{"formula": "Y2MgCu3Ge4 (yttrium magnesium copper germanide)", "sg": "P-4m2", "xc": "r²SCAN", "elastic constant (C44) [GPa]": 21.8}
{"formula": "Mg2Ir5AlSi2 (magnesium iridium aluminum silicide)", "sg": "P4/mbm", "xc": "r²SCAN", "field gradient's asymmetry (Si)": 0.57}
{"formula": "PtSi3P2", "sg": "P1", "xc": "r²SCAN", "rms displacement along one axis at 0 K (Pt) [Å]": 0.027, "rms displacement along one axis at 0 K (Si) [Å]": 0.045, "rms displacement along one axis at 0 K (P) [Å]": 0.044}
{"formula": "RbTiTe2 (rubidium titanium telluride)", "sg": "C2/c", "xc": "r2SCAN+rVV10 shifted to the HSE06 gap", "onset of direct absorption at 10 per μm [eV]": 2.87}